Computed values

With HSE06, we obtain for non-crystalline (MgO)0.667(Al2O3)0.212(TiO2)0.121 (remark: a learned potential made the glass) a calculated energy gap including band tails of 4.77 eV.